Be-doped polar orthorhombic Hf$_{0.5}$Zr$_{0.5}$O$_2$ (Pca2₁) with Be on 3.12% of cation sites and charge-compensating vacancies on 1.56% of O sites, (001) film, +2% biaxial strain, Zr$_{16}$Hf$_{15}$BeO$_{63}$ SQS cell, homogeneous polarization switching via Pbcm with O crossing the cation planes / r²SCAN+rVV10 / mean travel of the anions relative to the cations 0.808 Å / effective charge of an anion over its travel -1.99 e
tantalum grain-boundary diffusion along the CSL Σ5 (210)[001] symmetric tilt boundary in face-centred cubic iridium / r²SCAN (remark: this method missed its lab check) / migration barrier of the pair of substitutional Ta and a vacancy on Ir sites (along [001]) 1.87 eV / migration barrier of the pair of substitutional Ta and a vacancy on Ir sites (along [1-20]) 1.91 eV / migration barrier of the Ta interstitial or interstitialcy (along [001]) 1.93 eV / migration barrier of the Ta interstitial or interstitialcy (along [1-20]) 2.41 eV
two-Si-backed N dangling-bond trap near Si$_3$N$_4$ on polar-face GaN, 1.8 Å into the amorphous Si3N4 from interface 2, the N face, (000-1), of GaN against Si3N4, total charge 0, reaction: N• + H2 → N-H + H / r²SCAN (remark: one path at one site in one model; not checked against measurements) / reaction energy from separated reactants to separated products 0.01 eV
the gas-phase dissociative electron attachment e⁻ + WF5(NiPr2) → WF5⁻ + NiPr2 / PBE0-D3(BJ)//ωB97X-D3(BJ) (remark: not checked against measurements) / thermochemical threshold energy at 0 K 0.72 eV
Si on Hf's site with added H near the interface of amorphous HfO2 on amorphous InGaZnO4, 2.6 Å into the amorphous HfO2 from interface 1 / HISS (remark: one site in one model; includes a wider rearrangement of the stack; not checked against measurements) / passivation reaction energy (negative if exothermic) exchanging atoms with H2 molecules (Fermi level at mid-gap of amorphous InGaZnO4) -2.03 eV
monoclinic HfO2 (P21/c), Lu on Hf's site, charge +1, spin 1, about C1 symmetry, nucleus: O with 3 Hf at 2.05 to 2.17 Å, 3.86 Å from the atom with the most spin / PBEsol on HSE06 geometries (remark: a lower, rearranged state exists) / isotropic ¹⁷O hyperfine coupling a -4.75 MHz / axial ¹⁷O hyperfine coupling b (A∥ = a + 2b) -11.6 MHz / quadrupole coupling eQVzz/h of ¹⁷O -2.16 MHz / net spin on the atom (in its Voronoi cell) 0.151 electrons
amorphous HfO$_2$ film on a monolayer of WSe$_2$, W atom (bonded to 5 Se at 2.47 to 2.52 Å; 2.9 Å from the defect's centre; 3.0 Å into the monolayer WSe2 from the other interface) at a Se vacancy with added 2 F (charge -1; spin moment 1 μB; 1.3 Å into the monolayer WSe2 from the interface) in a stack / r²SCAN ΔSCF on HSE06+D3(BJ) geometries (remark: atoms' shifts narrowly missed their lab check; one small model of the interface; the mean of any spin-split line) / core-level W 4f binding-energy shift (relative to the mean line inside the monolayer WSe2 without the defect) -0.42 eV
osmium (P6$_3$/mmc), free-standing 0.65 nm thick (0001) film, slab of 3 atomic layers, ordered F adlayer (7.7 atoms/nm²) on the top surface, 300 K, transport along [11$\bar{2}$0] / PBEsol on rescaled r²SCAN geometries (remark: not checked against measurements) / ballistic conductance per width (Fermi level shifted by -0.2 eV) 8.68 G₀/nm / ballistic conductance per width (Fermi level shifted by -0.1 eV) 8.40 G₀/nm / ballistic conductance per width (Fermi level shifted by +0.1 eV) 9.03 G₀/nm / ballistic conductance per width (Fermi level shifted by +0.2 eV) 9.31 G₀/nm
amorphous indium-zinc oxide (1:2 In:Zn), In atom (bonded to 6 O; to 5 O without the defect; 3.63 Å from the defect) at an O vacancy (charge +2; the missing O was bonded to 5 Zn; nearest metals Zn at 2.0 Å, Zn at 2.1 Å, Zn at 2.1 Å, Zn at 2.5 Å and Zn at 2.5 Å) / r²SCAN (remark: not checked against measurements; a learned potential made the glass; includes a lasting rearrangement of the glass; without the cell's charged background, about 0.2 eV higher per unit of positive charge; with the core hole its sign may differ) / initial-state In 1s binding-energy shift (relative to its element's mean in the defect-free film) -0.21 eV / initial-state In 1s binding-energy shift (relative to the same atom without the defect) -0.43 eV
one Ne atom on free-standing monolayer 1H-MoS2 with a hole of one ring (three Mo and three S columns), in the van der Waals well / r²SCAN+rVV10 / calculated gap between the filled and empty levels at Γ (in a periodic sheet of 72 atoms) 0.47 eV
wurtzite ZnO (P63mc), Cu on Zn's site next to N on O's site, charge -1, spin 1/2, about C3v symmetry, nucleus: O with 4 Zn at 1.95 to 2.03 Å, 4.91 Å from the atom with the most spin, mean of 3 alike / DD-PBE0 on HSE06 geometries / isotropic ¹⁷O hyperfine coupling a -5.72 MHz / axial ¹⁷O hyperfine coupling b (A∥ = a + 2b) -0.99 MHz / quadrupole coupling eQVzz/h of ¹⁷O 0.56 MHz / net spin on the atom (in its Voronoi cell) 0.005 electrons
an Al vacancy near the interface of pseudomorphic Al0.5Ga0.5N on GaN(0001), 6.0 Å into the Al0.5Ga0.5N from interface 2, the N face, (000-1), of GaN against Al0.5Ga0.5N, at a site bonded to 4 N, Fermi level at the VBM of GaN, against fcc Al / HISS (remark: one site in one model; the defect moves or rebonds away from this site; a hybrid's energy for a metal is a doubtful reference; not checked against measurements) / formation energy (charge +2) 8.48 eV